[RPBE ΔSCF on r2SCAN+rVV10 geometries] Ru(0001), with a full layer of H in fcc hollows, N atom (in C7H20NSi, which has no bond to the surface; bonded to H, 2 C and Si) of reacted SiMe3(NEt2) (turned into C7H20NSi (with H from the slab, with no bond to the surface)), coverage 0.99 per nm² (remark: not checked against measurements; other products may be lower; the hole is probably overscreened in this small cell; a charge-transfer final state, so the main line may lie higher): core-level N 1s binding-energy shift (relative to N bonded to 2 C and Si in gaseous SiMe3(NEt2), after adding the adsorbate-free surface's work function) = 3.31 eV